Within DFT (r2SCAN), BaLi₂O₂ (I4₁/amd, tetragonal) is found to have a hole conductivity effective mass (directional harmonic mean) of 1.155 m_e.

Within hybrid DFT (HSE06), AuLa₂LiO₂STe (Pm, monoclinic) ((2+2) SL) is found to have a hole conductivity effective mass (directional harmonic mean) of 0.511 m_e.

Ba₂Ca₂SSeTe₂ (Pm, monoclinic) ((1+1) SL) was studied in DFT (PBEsol), where its hole conductivity effective mass (directional harmonic mean) equals 0.402 m_e.

Within DFT (PBEsol), AgBr₂K (P4/mmm, tetragonal) ((1+1) SL) (remark: doubtful) is found to have a hole conductivity effective mass (directional harmonic mean) of 0.674 m_e.

Within DFT (PBEsol), CdSe₆Zn₅ (R3, rhombohedral) is found to have a hole conductivity effective mass (directional harmonic mean) of 0.246 m_e.

sodium metasilicate (Cmc2₁, orthorhombic) was studied in DFT (r2SCAN) (remark: doubtful), where its hole conductivity effective mass (directional harmonic mean) equals 3.267 m_e.

Sr2MnZnO2S2 (P3m1) was studied in TM, where its hole conductivity effective mass (directional harmonic mean) equals 0.751 m_e and its largest on-site spin moment equals 4.269 Bohr magnetons.

Within DFT (LDA), Br₄H₂LuSc (P-6m2, hexagonal) ((1+1) SL) is found to have a hole conductivity effective mass (directional harmonic mean) of 1.297 m_e.

Within SOGGA, Br₆CdCs₂Mn (P-6m2, hexagonal) ((2+2) SL) (remark: not the ground state; doubtful) is found to have a hole conductivity effective mass (directional harmonic mean) of 1.523 m_e.

Within mTASK, K₆OSSe (P3m1, trigonal) ((1+1) SL) (remark: doubtful) is found to have a hole conductivity effective mass (directional harmonic mean) of 8.287 m_e.

fergusonite LuNbO4 (C2/c) was studied in hybrid DFT (HSE06), where its hole conductivity effective mass (directional harmonic mean) equals 1.687 m_e.

Within SCAN, SnGeSi6 (I-4) (1 + 1 superlattice) is found to have a hole conductivity effective mass (directional harmonic mean) of 0.197 m_e.